Relaxed structures from a DFT study of interstitial H in amorphous In-Si oxide (In:Si = 5:1)

They can include metastable forms and reference structures, such as a clean host or a free molecule. Learned potentials proposed many of the starting structures, and made any amorphous part.

A periodic cell (HIn50O95Si10, charge +1), relaxed in r2SCAN:
156
Lattice="12.7055 0 0 0 12.7055 0 0 0 12.7055" pbc="T T T"
In 9.982 3.452 0.041
O 1.259 6.573 0.154
In 4.377 9.159 0.226
O 4.874 0.061 0.336
O 6.769 2.511 0.332
O 3.352 4.078 0.263
O 7.741 7.813 0.39
O 4.592 6.966 0.504
O 12.563 9.229 0.521
In 5.464 4.105 0.579
O 10.509 5.459 0.715
Si 11.841 0.084 0.893
O 0.354 3.576 0.89
In 11.921 7.096 0.857
O 2.961 10.391 1.392
O 0.315 11.755 1.364
In 3.014 12.579 1.399
In 1.892 4.904 1.455
O 8.009 0.202 1.606
O 7.021 5.159 1.553
O 10.145 10.333 1.831
In 6.19 1.192 1.914
In 6.418 7.094 1.909
O 9.887 3.151 2.1
O 5.18 8.849 2.196
O 11.284 0.73 2.292
O 0.225 5.856 2.394
O 5.248 3.108 2.476
In 12.153 10.168 2.515
O 1.943 1.275 2.604
In 11.546 4.258 2.639
O 11.254 8.076 2.745
O 4.473 0.433 2.925
In 9.27 1.302 2.866
In 3.186 9.229 3.127
O 2.792 4.419 3.316
In 9.395 9.188 3.345
In 3.51 2.441 3.426
In 6.983 4.271 3.488
O 7.666 8.056 3.457
O 1.125 9.235 3.456
O 7.492 2.227 3.673
In 0.226 0.967 3.751
O 5.675 6.061 3.884
In 6.197 9.571 3.904
In 0 7.209 4.002
O 7.804 10.778 4.015
O 12.491 2.997 4.062
O 12.305 11.673 4.231
O 8.594 5.569 4.435
O 4.369 10.423 4.372
O 11.294 5.467 4.534
O 9.236 0.131 4.626
In 3.588 5.841 4.613
O 3.498 7.878 4.661
In 4.309 12.423 4.958
O 6.473 0.053 5.097
O 10.211 9.909 5.098
Si 7.911 11.992 5.062
O 1.401 6.101 5.181
In 7.117 6.896 5.269
In 0.953 10.379 5.321
O 2.281 12.114 5.29
O 4.269 1.881 5.366
Si 9.903 5.516 5.42
O 6.577 4.106 5.643
O 12.516 8.473 5.64
In 6.487 2.066 5.732
In 0.379 4.275 5.677
O 6.152 8.688 5.817
In 10.808 11.851 5.833
O 11.321 1.116 6.324
In 4.188 9.162 6.282
O 1.455 2.614 6.373
O 9.883 4.279 6.427
O 9.836 6.872 6.351
O 3.754 5.003 6.556
O 8.228 11.654 6.66
In 10.755 8.799 6.795
O 2.2 9.447 6.809
In 0.941 7.31 7.018
O 4.494 11.327 6.983
O 0.372 11.732 7.023
O 8.199 1.56 7.079
In 3.358 2.656 7.218
In 10.098 2.508 7.313
O 0.097 5.391 7.448
O 7.199 6.629 7.357
In 2.486 11.628 7.46
In 0.356 1.199 7.588
In 6.299 4.6 7.628
O 10.678 10.787 7.671
Si 8.071 0.116 7.839
O 5.427 2.632 7.785
Si 3.509 5.577 8.087
O 2.637 6.945 8.195
O 12.52 8.654 8.246
O 2.456 0.902 8.32
O 6.537 0.017 8.363
O 11.922 2.724 8.502
In 9.079 6.445 8.477
O 4.533 8.998 8.492
O 9.743 8.446 8.629
O 4.993 5.902 8.681
O 2.968 4.207 8.804
O 7.992 4.635 8.827
In 5.522 10.911 8.767
In 6.213 7.693 8.928
In 12.472 10.883 8.888
O 9.117 12.551 9.037
In 12.281 4.582 9.319
O 7.144 9.72 9.319
In 9.3 10.42 9.324
O 9.523 2.709 9.364
O 1.88 10.823 9.372
O 12.495 0.25 9.548
In 2.614 8.827 9.496
In 5.749 1.475 9.638
O 10.798 5.991 9.638
Si 8.332 3.593 10.03
In 11.502 7.96 9.965
In 10.968 1.433 10.28
O 7.961 7.201 10.288
In 2.438 0.552 10.44
O 7.043 2.77 10.438
O 11.282 10.075 10.425
O 4.582 11.983 10.367
O 4.015 1.986 10.545
O 0.914 7.722 10.465
O 1.095 5.053 10.696
In 3.099 3.825 10.893
O 3.185 6.442 10.979
O 5.394 7.857 10.958
O 6.835 0.047 11.281
O 1.523 2.415 11.271
O 11.711 3.276 11.329
Si 1.565 6.49 11.274
O 8.803 4.447 11.353
O 5.346 5.085 11.417
In 7.304 8.998 11.425
O 2.872 9.23 11.549
O 8.778 10.519 11.504
Si 4.7 6.537 11.63
Si 5.494 11.993 11.762
O 9.587 1.603 11.851
O 10.609 7.807 11.969
H 6.935 2.336 12.086
In 8.973 6.421 12.083
Si 0.264 2.699 12.237
O 5.844 10.431 12.181
O 2.158 12.266 12.184
In 8.632 12.55 12.353
In 10.594 9.917 12.478
In 1.42 10.368 12.507
O 12.453 1.222 12.646
O 10.767 12.044 12.644

A periodic cell (HIn50O95Si10, charge +1), relaxed in HSE06:
156
Lattice="12.7055 0 0 0 12.7055 0 0 0 12.7055" pbc="T T T"
In 10.019 3.48 0.031
O 1.225 6.551 0.146
In 4.384 9.172 0.245
O 4.887 0.042 0.338
O 6.691 2.529 0.322
O 3.339 4.115 0.263
O 7.737 7.797 0.361
O 4.61 7.001 0.489
O 12.572 9.242 0.507
In 5.432 4.133 0.604
O 10.486 5.49 0.659
Si 11.836 0.079 0.898
O 0.368 3.544 0.916
In 11.903 7.092 0.853
O 2.973 10.395 1.409
O 0.304 11.754 1.376
In 3.044 12.575 1.404
In 1.874 4.901 1.46
O 8.016 0.258 1.584
O 6.968 5.17 1.593
O 10.167 10.304 1.823
In 6.192 1.215 1.915
In 6.439 7.117 1.902
O 9.94 3.156 2.084
O 5.183 8.845 2.209
O 11.282 0.736 2.29
O 0.199 5.835 2.389
O 5.234 3.109 2.49
In 12.165 10.151 2.501
O 1.971 1.25 2.622
In 11.582 4.216 2.69
O 11.269 8.071 2.735
O 4.489 0.439 2.923
In 9.265 1.33 2.861
In 3.186 9.24 3.146
O 2.803 4.425 3.307
In 9.399 9.199 3.339
In 3.513 2.443 3.438
In 6.951 4.287 3.515
O 7.673 8.07 3.454
O 1.129 9.256 3.459
In 0.235 0.942 3.713
O 7.497 2.256 3.663
O 5.669 6.067 3.921
In 6.2 9.572 3.908
In 12.677 7.189 4.005
O 7.787 10.797 3.992
O 12.534 2.967 4.095
O 12.299 11.679 4.24
O 4.382 10.427 4.371
O 11.28 5.453 4.527
O 8.575 5.586 4.472
O 9.228 0.138 4.61
In 3.58 5.848 4.613
O 3.501 7.878 4.654
Si 7.9 12.006 5.041
In 4.301 12.422 4.954
O 6.466 0.07 5.082
O 10.193 9.896 5.098
O 1.385 6.099 5.162
In 7.104 6.909 5.276
In 0.946 10.386 5.319
O 2.292 12.094 5.298
O 4.256 1.873 5.375
Si 9.899 5.495 5.431
O 12.509 8.467 5.626
In 6.479 2.063 5.736
O 6.561 4.088 5.659
In 0.414 4.266 5.698
O 6.137 8.688 5.808
In 10.792 11.846 5.827
In 4.181 9.17 6.278
O 11.292 1.087 6.386
O 1.45 2.615 6.442
O 9.885 4.215 6.373
O 9.875 6.827 6.392
O 3.706 4.998 6.545
O 8.2 11.65 6.633
In 10.758 8.79 6.789
O 2.194 9.438 6.77
In 0.951 7.327 7.004
O 4.48 11.316 6.994
O 0.386 11.734 7.029
O 8.18 1.545 7.077
In 3.356 2.641 7.244
In 10.083 2.491 7.327
O 0.122 5.401 7.433
O 7.208 6.638 7.361
In 2.478 11.617 7.466
In 0.337 1.194 7.621
In 6.313 4.598 7.634
O 10.682 10.775 7.648
Si 8.043 0.096 7.821
O 5.42 2.64 7.791
Si 3.503 5.574 8.074
O 2.632 6.94 8.193
O 12.506 8.638 8.228
O 6.511 0.015 8.357
O 2.45 0.879 8.356
O 11.914 2.748 8.519
In 9.08 6.46 8.488
O 4.524 8.997 8.489
O 4.997 5.905 8.636
O 9.742 8.455 8.619
O 2.992 4.208 8.816
O 8.01 4.631 8.819
In 5.513 10.905 8.768
In 6.208 7.698 8.915
In 12.464 10.881 8.872
O 9.076 12.508 9.013
In 12.302 4.609 9.289
O 7.129 9.715 9.316
In 9.302 10.414 9.313
O 9.508 2.681 9.364
O 1.865 10.774 9.351
O 12.437 0.245 9.527
In 2.629 8.812 9.526
In 5.771 1.488 9.632
O 10.816 6.005 9.619
Si 8.341 3.594 10.028
In 11.507 7.971 9.952
In 10.986 1.468 10.293
O 7.973 7.209 10.279
O 7.049 2.78 10.44
O 11.275 10.078 10.403
O 4.592 11.972 10.377
In 2.502 0.56 10.47
O 4.043 1.998 10.54
O 0.913 7.722 10.465
O 1.107 5.053 10.675
In 3.114 3.828 10.9
O 5.406 7.844 10.929
O 3.175 6.475 10.989
O 6.843 0.041 11.286
O 1.555 2.407 11.304
O 8.822 4.449 11.34
Si 1.556 6.486 11.271
O 11.742 3.268 11.354
O 5.309 5.088 11.425
In 7.309 8.998 11.413
O 8.783 10.519 11.5
Si 4.694 6.552 11.623
O 2.883 9.242 11.569
Si 5.508 11.983 11.764
O 9.613 1.617 11.863
In 8.995 6.437 12.05
O 10.624 7.828 11.956
H 6.899 2.375 12.084
O 5.849 10.42 12.18
O 2.173 12.263 12.195
Si 0.286 2.678 12.257
In 8.642 12.569 12.342
In 10.603 9.926 12.461
In 1.438 10.371 12.526
O 12.47 1.201 12.65
O 10.756 12.044 12.657

A periodic cell (HIn50O95Si10, charge +1), relaxed in r2SCAN:
156
Lattice="12.7055 0 0 0 12.7055 0 0 0 12.7055" pbc="T T T"
O 1.25 6.556 0.145
O 3.346 4.095 0.245
In 4.384 9.106 0.231
O 6.934 2.574 0.312
O 4.871 0.081 0.361
In 9.022 3.489 0.439
O 7.795 7.723 0.351
O 4.676 6.88 0.515
O 12.582 9.229 0.524
In 5.42 4.089 0.605
O 0.283 3.589 0.789
O 10.388 5.412 0.806
Si 11.811 0.124 0.862
In 11.898 7.053 0.88
O 0.278 11.784 1.316
In 1.843 4.852 1.433
O 2.965 10.366 1.391
In 2.968 12.562 1.433
O 7.133 5.015 1.527
O 7.963 0.169 1.643
O 10.166 10.344 1.829
In 6.5 7.013 1.881
In 6.155 1.147 1.958
O 5.18 8.779 2.183
O 11.251 0.775 2.261
O 5.217 3.031 2.421
O 9.676 3.166 2.353
O 0.195 5.82 2.378
In 11.468 4.231 2.55
In 12.188 10.17 2.504
O 1.893 1.251 2.653
O 11.273 8.076 2.748
O 4.43 0.39 2.949
In 9.24 1.209 2.946
In 3.191 9.184 3.124
O 2.826 4.397 3.256
In 9.416 9.163 3.33
O 7.674 8.038 3.421
In 3.471 2.408 3.458
In 7.02 4.215 3.526
O 1.142 9.232 3.461
O 7.404 2.137 3.696
In 0.148 1.024 3.818
O 5.691 6 3.814
In 6.192 9.529 3.872
In 12.674 7.132 4.027
O 7.799 10.729 4.043
O 12.419 3.047 4.059
O 12.322 11.662 4.207
O 8.562 5.595 4.396
O 4.371 10.384 4.373
O 11.255 5.47 4.517
In 3.533 5.803 4.603
O 9.207 0.07 4.688
O 3.5 7.839 4.675
In 4.312 12.382 4.979
O 10.204 9.873 5.099
Si 7.888 11.916 5.121
O 6.461 12.695 5.147
O 1.375 6.027 5.202
In 7.08 6.869 5.248
In 0.972 10.369 5.317
O 2.301 12.076 5.336
O 4.302 1.85 5.368
Si 9.866 5.498 5.388
O 6.6 4.063 5.647
O 12.529 8.469 5.625
In 6.49 2.017 5.765
O 6.147 8.658 5.798
In 10.833 11.8 5.818
In 0.247 4.214 5.852
O 11.367 1.079 6.161
O 1.537 2.555 6.226
O 9.768 4.21 6.318
In 4.193 9.143 6.29
O 9.829 6.833 6.359
O 3.824 5.003 6.546
O 8.198 11.585 6.717
In 10.778 8.774 6.793
O 2.208 9.424 6.837
In 0.994 7.346 7.005
O 4.484 11.301 7.014
O 0.372 11.734 7.025
O 8.225 1.506 7.112
In 10.131 2.461 7.221
In 3.371 2.644 7.195
O 7.194 6.605 7.349
In 0.352 1.219 7.535
O 0.058 5.546 7.507
In 2.478 11.634 7.49
In 6.336 4.584 7.627
O 10.661 10.776 7.664
O 5.448 2.622 7.787
Si 8.066 0.067 7.878
O 12.058 3.032 7.892
Si 3.545 5.561 8.076
O 2.69 6.936 8.182
O 12.556 8.703 8.245
O 6.517 0.001 8.373
O 2.441 0.918 8.361
In 9.095 6.433 8.451
O 4.539 8.985 8.509
O 9.772 8.429 8.624
O 5.021 5.859 8.713
O 2.98 4.185 8.769
O 8.078 4.567 8.774
In 5.518 10.893 8.795
In 6.216 7.674 8.928
In 12.434 10.944 8.892
O 9.068 12.498 9.107
O 9.706 2.693 9.332
In 12.246 4.554 9.318
O 7.14 9.699 9.343
In 9.295 10.381 9.335
O 12.274 0.357 9.415
O 1.848 10.851 9.405
In 2.592 8.839 9.475
In 5.802 1.493 9.629
O 10.769 5.995 9.699
In 11.555 7.955 9.935
Si 8.468 3.546 9.977
O 7.974 7.184 10.248
O 7.218 2.666 10.405
O 11.284 10.076 10.427
O 4.567 11.966 10.403
In 2.571 0.557 10.483
In 10.862 1.357 10.529
O 0.955 7.704 10.451
O 4.112 2.018 10.583
O 1.137 5.039 10.672
In 3.098 3.828 10.872
O 11.874 3.199 11.005
O 3.222 6.409 11.008
O 5.422 7.821 10.975
O 6.822 0.034 11.308
O 8.85 4.429 11.311
Si 1.593 6.468 11.272
O 1.634 2.357 11.357
O 5.395 5.028 11.417
In 7.307 8.963 11.445
O 2.899 9.214 11.537
O 8.777 10.481 11.538
Si 4.747 6.483 11.631
Si 5.484 11.98 11.796
In 9.098 6.413 11.958
O 10.689 7.798 11.962
O 9.483 1.681 12.059
H 6.996 2.349 12.052
Si 0.251 2.711 12.127
O 5.84 10.419 12.212
O 2.172 12.255 12.198
In 8.598 12.519 12.393
O 12.37 1.243 12.546
In 10.622 9.918 12.48
In 1.44 10.351 12.491
O 10.737 12.074 12.594

A periodic cell (HIn50O95Si10, charge +1), relaxed in r2SCAN:
156
Lattice="12.7055 0 0 0 12.7055 0 0 0 12.7055" pbc="T T T"
O 1.259 6.567 0.138
O 3.373 4.107 0.24
In 4.386 9.143 0.218
O 4.894 0.118 0.339
O 7.012 2.609 0.331
In 9.195 3.424 0.345
O 7.773 7.772 0.367
O 4.64 6.931 0.513
O 12.577 9.233 0.513
In 5.471 4.109 0.578
O 0.316 3.599 0.847
O 10.412 5.4 0.784
Si 11.821 0.116 0.859
In 11.906 7.062 0.863
O 0.295 11.785 1.327
In 1.881 4.883 1.434
O 2.969 10.387 1.383
In 3.008 12.579 1.402
O 7.103 5.09 1.546
O 8.001 0.193 1.603
O 10.156 10.343 1.824
In 6.194 1.171 1.933
In 6.466 7.055 1.893
O 5.188 8.819 2.181
O 11.259 0.759 2.263
O 9.715 3.16 2.308
O 5.241 3.055 2.396
O 0.218 5.846 2.37
In 11.495 4.244 2.516
In 12.176 10.179 2.494
O 1.93 1.263 2.614
O 11.264 8.081 2.73
O 4.465 0.409 2.932
In 9.254 1.219 2.937
In 3.191 9.21 3.113
O 2.825 4.408 3.277
In 9.411 9.179 3.33
In 3.506 2.423 3.416
O 7.677 8.046 3.437
O 1.134 9.234 3.448
In 7.035 4.236 3.511
O 7.422 2.157 3.683
In 0.19 0.994 3.756
O 5.697 6.022 3.843
In 6.193 9.549 3.882
O 12.463 3.027 3.993
In 12.697 7.183 3.991
O 7.801 10.751 4.024
O 12.318 11.668 4.207
O 8.588 5.576 4.423
O 4.368 10.404 4.366
O 11.288 5.477 4.495
In 3.58 5.826 4.595
O 9.217 0.083 4.682
O 3.509 7.86 4.651
In 4.303 12.402 4.962
O 6.459 0.007 5.129
O 10.214 9.89 5.095
Si 7.89 11.936 5.106
O 1.398 6.069 5.169
In 7.111 6.887 5.253
In 0.963 10.364 5.316
O 2.285 12.095 5.308
O 4.271 1.87 5.355
Si 9.91 5.495 5.393
O 6.602 4.071 5.636
O 12.528 8.457 5.628
In 0.315 4.257 5.666
In 6.475 2.029 5.754
O 6.148 8.672 5.799
In 10.838 11.824 5.827
O 11.352 1.105 6.225
O 1.457 2.6 6.31
O 9.892 4.211 6.335
In 4.188 9.153 6.279
O 9.851 6.831 6.359
O 3.805 5.009 6.543
O 8.191 11.591 6.699
In 10.769 8.782 6.787
O 2.205 9.439 6.82
In 0.939 7.278 7.011
O 4.486 11.315 6.994
O 0.364 11.726 7.019
O 8.207 1.511 7.079
In 3.345 2.654 7.193
In 10.106 2.466 7.277
O 7.194 6.622 7.345
O 0.079 5.383 7.449
In 2.477 11.629 7.468
In 0.345 1.202 7.567
In 6.298 4.6 7.608
O 10.675 10.777 7.665
O 5.426 2.627 7.77
Si 8.057 0.077 7.857
Si 3.527 5.571 8.074
O 2.649 6.933 8.177
O 12.534 8.652 8.232
O 2.445 0.912 8.327
O 6.514 0.013 8.365
O 11.918 2.761 8.362
In 9.084 6.439 8.458
O 4.533 8.989 8.494
O 9.751 8.437 8.614
O 5.003 5.89 8.695
O 2.982 4.193 8.774
O 8.023 4.6 8.774
In 5.51 10.904 8.782
In 6.217 7.689 8.925
In 12.451 10.913 8.895
O 9.08 12.507 9.067
O 9.529 2.658 9.345
In 12.262 4.549 9.338
O 7.134 9.713 9.331
In 9.294 10.394 9.32
O 1.861 10.834 9.382
O 12.423 0.281 9.525
In 2.598 8.834 9.468
In 5.754 1.486 9.623
O 10.79 5.995 9.643
In 11.53 7.949 9.943
Si 8.357 3.575 9.991
O 7.971 7.198 10.263
In 10.954 1.477 10.376
O 7.066 2.762 10.435
O 11.282 10.056 10.419
O 4.582 11.992 10.385
In 2.463 0.575 10.454
O 0.943 7.721 10.451
O 4.043 2.006 10.554
O 1.142 5.06 10.662
In 3.08 3.83 10.876
O 3.222 6.431 10.991
O 5.414 7.858 10.971
O 11.797 3.292 11.15
O 6.84 0.061 11.29
O 1.571 2.399 11.334
O 8.805 4.455 11.307
Si 1.595 6.489 11.264
O 5.418 5.085 11.423
In 7.304 8.989 11.435
O 2.89 9.226 11.532
O 8.784 10.495 11.513
Si 4.738 6.521 11.634
Si 5.5 12.008 11.774
O 9.55 1.659 11.953
In 9.04 6.421 12.015
O 10.66 7.786 11.966
H 7.014 2.385 12.068
Si 0.226 2.735 12.18
O 5.847 10.449 12.204
O 2.181 12.262 12.183
In 8.64 12.539 12.342
In 10.614 9.914 12.473
In 1.434 10.365 12.489
O 12.393 1.255 12.587
O 10.756 12.053 12.608

A periodic cell (HIn50O95Si10, charge +1), relaxed in HSE06:
156
Lattice="12.7055 0 0 0 12.7055 0 0 0 12.7055" pbc="T T T"
O 1.231 6.541 0.128
O 3.384 4.142 0.224
In 4.39 9.168 0.233
O 4.918 0.122 0.333
O 7.05 2.657 0.342
In 9.343 3.418 0.278
O 7.756 7.771 0.352
O 4.633 6.992 0.505
O 12.584 9.243 0.498
In 5.489 4.124 0.573
O 10.403 5.4 0.741
Si 11.817 0.101 0.863
O 0.34 3.569 0.871
In 11.894 7.046 0.859
O 0.29 11.78 1.34
In 1.884 4.878 1.429
O 2.983 10.397 1.399
In 3.053 12.579 1.399
O 8.014 0.229 1.588
O 7.032 5.137 1.602
O 10.174 10.303 1.817
In 6.213 1.2 1.921
In 6.459 7.095 1.898
O 5.19 8.836 2.199
O 11.257 0.748 2.262
O 9.786 3.144 2.254
O 5.23 3.049 2.372
O 0.209 5.828 2.364
In 12.182 10.162 2.482
O 1.968 1.244 2.615
In 11.531 4.218 2.561
O 11.277 8.066 2.72
O 4.494 0.417 2.925
In 9.249 1.248 2.93
In 3.19 9.227 3.132
O 2.843 4.415 3.264
In 9.415 9.181 3.331
In 3.522 2.428 3.409
O 7.68 8.062 3.446
O 1.135 9.26 3.449
In 7 4.266 3.532
In 0.211 0.964 3.694
O 7.432 2.2 3.67
O 5.68 6.037 3.897
In 6.196 9.56 3.895
O 12.498 2.99 4.018
In 12.675 7.163 3.993
O 7.79 10.772 4.008
O 12.313 11.677 4.216
O 4.376 10.412 4.369
O 11.272 5.46 4.482
O 8.569 5.585 4.463
In 3.568 5.834 4.6
O 3.493 7.863 4.644
O 9.212 0.096 4.663
In 4.294 12.407 4.952
O 6.453 0.031 5.111
O 10.21 9.878 5.092
Si 7.881 11.958 5.084
O 1.376 6.055 5.157
In 7.097 6.905 5.265
In 0.956 10.37 5.314
O 2.294 12.083 5.312
O 4.254 1.872 5.352
Si 9.907 5.476 5.404
O 12.527 8.44 5.619
O 6.583 4.059 5.65
In 0.337 4.239 5.678
In 6.464 2.033 5.751
O 6.126 8.677 5.794
In 10.824 11.821 5.824
O 11.305 1.076 6.318
O 9.911 4.16 6.294
In 4.175 9.163 6.274
O 1.437 2.599 6.389
O 9.883 6.792 6.391
O 3.757 5.002 6.536
O 8.166 11.595 6.671
In 10.772 8.77 6.781
O 2.199 9.443 6.786
In 0.929 7.266 7.007
O 4.474 11.311 7.004
O 0.371 11.723 7.023
O 8.181 1.503 7.074
In 3.336 2.64 7.213
In 10.08 2.458 7.299
O 0.096 5.36 7.444
O 7.195 6.637 7.351
In 2.469 11.618 7.469
In 0.321 1.19 7.602
In 6.296 4.602 7.609
O 10.679 10.759 7.645
Si 8.032 0.066 7.838
O 5.411 2.633 7.771
Si 3.515 5.567 8.066
O 2.636 6.927 8.173
O 12.515 8.62 8.217
O 6.496 0.013 8.367
O 2.436 0.888 8.356
O 11.888 2.747 8.432
In 9.078 6.454 8.472
O 4.522 8.989 8.492
O 9.745 8.442 8.602
O 5 5.896 8.657
O 3.001 4.192 8.788
O 8.022 4.606 8.762
In 5.502 10.9 8.779
In 6.208 7.694 8.922
In 12.446 10.9 8.88
O 9.055 12.472 9.033
O 9.488 2.641 9.347
In 12.268 4.56 9.332
O 7.12 9.711 9.329
In 9.294 10.386 9.307
O 1.847 10.788 9.359
O 12.388 0.259 9.515
In 2.612 8.823 9.497
In 5.763 1.499 9.616
O 10.804 6.003 9.62
In 11.529 7.95 9.937
Si 8.339 3.586 9.986
In 10.976 1.513 10.343
O 7.978 7.207 10.265
O 7.042 2.791 10.435
O 0.944 7.715 10.448
O 11.274 10.044 10.4
O 4.601 11.986 10.392
In 2.503 0.579 10.475
O 4.054 2.012 10.549
O 1.147 5.057 10.645
In 3.073 3.824 10.88
O 5.414 7.864 10.949
O 3.216 6.445 10.999
O 11.796 3.295 11.196
O 6.86 0.059 11.295
O 1.572 2.391 11.342
O 8.809 4.463 11.291
Si 1.59 6.483 11.26
O 5.427 5.124 11.447
In 7.304 8.992 11.425
O 8.791 10.488 11.507
Si 4.732 6.549 11.64
O 2.891 9.237 11.553
Si 5.522 12.009 11.773
O 9.582 1.638 11.923
In 9.031 6.432 12.017
O 10.665 7.785 11.966
H 7.041 2.429 12.087
Si 0.235 2.716 12.201
O 5.854 10.45 12.209
O 2.199 12.262 12.193
In 8.653 12.54 12.338
In 10.622 9.908 12.458
In 1.449 10.372 12.512
O 12.404 1.238 12.601
O 10.75 12.036 12.627

A periodic cell (HIn50O95Si10, charge +1), relaxed in r2SCAN:
156
Lattice="12.7055 0 0 0 12.7055 0 0 0 12.7055" pbc="T T T"
O 1.377 6.671 0.174
O 6.677 2.414 0.312
O 3.311 4.072 0.268
O 7.868 7.616 0.298
In 4.412 9.087 0.27
In 8.564 3.246 0.379
O 4.833 12.681 0.379
O 10.696 5.431 0.548
O 4.72 6.888 0.493
O 12.619 9.335 0.507
In 5.369 3.992 0.613
O 0.292 3.631 0.811
Si 11.799 0.158 0.912
In 12.074 7.24 0.873
O 2.979 10.345 1.396
O 0.278 11.846 1.372
In 1.864 4.901 1.45
O 7.11 4.94 1.527
In 2.935 12.549 1.462
O 7.963 0.204 1.688
O 10.151 10.386 1.84
In 6.108 1.149 1.944
In 6.554 6.966 1.86
O 9.687 3.206 2.132
O 5.202 8.725 2.223
O 11.23 0.812 2.304
O 0.227 5.882 2.337
O 5.168 3.059 2.543
In 11.493 4.224 2.535
In 12.187 10.248 2.541
O 1.864 1.257 2.675
O 11.331 8.171 2.705
O 4.403 0.381 2.952
In 9.229 1.308 2.965
In 3.201 9.185 3.149
O 2.764 4.394 3.281
In 9.406 9.169 3.323
O 7.718 7.944 3.444
In 3.419 2.404 3.502
O 1.151 9.295 3.477
In 6.878 4.178 3.566
O 7.425 2.18 3.775
O 5.637 5.96 3.829
In 0.131 1.063 3.851
In 12.667 7.159 4.015
In 6.221 9.385 3.952
O 12.388 3.084 4.069
O 11.072 5.689 4.15
O 7.76 10.685 4.099
O 12.319 11.712 4.259
O 4.422 10.325 4.415
O 8.479 5.434 4.545
O 9.192 0.062 4.649
In 3.416 5.779 4.647
O 3.395 7.815 4.71
In 4.334 12.349 4.974
O 6.45 0.024 5.14
O 10.236 9.88 5.075
Si 7.866 11.933 5.107
Si 9.927 5.502 5.283
O 1.23 5.972 5.253
O 2.334 12.032 5.347
O 4.244 1.824 5.382
In 6.969 6.654 5.369
In 0.971 10.382 5.355
O 12.561 8.477 5.638
In 6.41 2.042 5.834
O 6.562 4.107 5.828
In 10.796 11.839 5.824
O 6.097 8.493 5.86
O 10.399 4.143 6.038
In 0.082 4.163 5.991
O 11.31 1.104 6.264
O 1.444 2.536 6.274
O 9.915 6.771 6.34
In 4.168 9.121 6.318
O 3.679 4.93 6.545
O 8.184 11.626 6.71
In 10.807 8.797 6.771
O 2.206 9.433 6.91
In 0.988 7.323 7.031
O 4.502 11.288 7.031
O 8.211 1.547 7.124
O 0.394 11.759 7.053
In 3.317 2.636 7.204
In 10.095 2.541 7.283
O 7.238 6.519 7.451
In 2.498 11.656 7.513
In 0.307 1.219 7.615
O 0 5.582 7.622
O 10.674 10.786 7.651
O 5.356 2.524 7.813
Si 8.059 0.097 7.883
In 6.464 4.395 7.922
O 12.033 3.037 8.042
Si 3.538 5.519 8.073
O 2.72 6.924 8.168
O 12.572 8.718 8.26
O 6.524 0.033 8.421
O 2.413 0.921 8.388
In 9.177 6.503 8.419
O 8.589 4.508 8.513
O 4.561 8.984 8.519
O 9.825 8.458 8.608
O 5.034 5.79 8.675
O 2.941 4.18 8.815
In 5.548 10.902 8.805
In 6.208 7.652 8.887
In 12.443 10.951 8.898
O 9.066 12.486 9.096
O 7.166 9.68 9.337
In 9.292 10.398 9.323
O 9.688 2.493 9.403
In 12.258 4.59 9.422
In 2.614 8.86 9.45
O 1.846 10.865 9.445
O 12.309 0.338 9.506
In 5.859 1.494 9.785
O 7.042 3.133 9.841
Si 8.584 3.577 9.878
O 10.761 6.046 9.882
In 11.595 8.007 9.968
O 8.007 7.15 10.19
O 11.262 10.115 10.428
O 4.52 11.895 10.417
In 2.556 0.552 10.491
O 0.992 7.734 10.462
In 10.887 1.29 10.64
O 4.109 1.989 10.649
O 1.126 5.075 10.78
In 3.118 3.819 10.892
O 5.486 7.767 10.937
O 3.258 6.421 10.979
O 11.807 3.257 11.109
O 6.766 0.016 11.275
O 1.591 2.381 11.332
O 8.851 4.357 11.303
Si 1.651 6.514 11.292
O 5.355 4.978 11.426
In 7.33 8.912 11.434
O 2.968 9.213 11.523
Si 4.779 6.462 11.617
O 8.76 10.481 11.558
In 9.206 6.4 11.784
Si 5.445 11.926 11.795
O 9.335 1.611 11.976
O 10.729 7.869 12.007
Si 0.248 2.741 12.157
O 5.872 10.376 12.206
O 2.126 12.294 12.224
In 1.505 10.359 12.441
In 8.521 12.476 12.435
In 10.62 9.976 12.494
O 12.342 1.286 12.589
H 11.16 4.841 12.629
O 10.731 12.127 12.615
